r²SCAN+D3(BJ) predicts that monoclinic C4H7I2NS2 [#9] has a frequency of the lowest Γ-point optical mode (negative values denote imaginary frequencies) of 31.70 cm^-1. r2SCAN predicts that monoclinic Ca3Ga4Si2 [#12] (-1% [100] uniaxial strain) has a DOS near EF (about ±0.2 eV) of 0.267 states/eV per atom, a ΔE vs. the undeformed cell of 0.670 meV atom⁻¹ and a stress along the uniaxial loading direction (positive for tension) of -0.890 GPa. HSEsol predicts that rhombohedral NaHoO2 [#166] has a calculated E_gap of 5.18 eV. r²SCAN+D3(BJ) predicts that C5H5NTe3 [P-1] has an E_form of 0.29 eV/atom. PBEsol gives monoclinic La2YAg3O6 [#12] an E_form of -2.27 eV/atom. MS2 predicts that hexagonal Y2Cu2Se [#187] has a DOS near EF (about ±0.2 eV) of 0.558 states/eV per atom. PBEsol predicts that cubic VCo [#221] (+1.5% [111] uniaxial strain) has a mL (most magnetic element) of 0.037 Bohr magnetons, a ΔE vs. the undeformed cell of 2.130 meV atom⁻¹ and a stress along the uniaxial loading direction (positive for tension) of 3.875 GPa. AM05 gives rhombohedral WAu4 [#166] a DOS near EF (about ±0.2 eV) of 0.516 states/eV per atom.